DFT results

DFT-r2SCAN run on Si: silicon with 2 N, 1 Si and 1 H added, in charge state +1, structure b602ec finished: E − E_start = -2.36 eV